{"compound": "Sc4O5 (scandium oxide)", "space_group": "I4/m", "system": "(130)-oriented surface", "method": "r2SCAN", "workfunction [eV]": 2.22}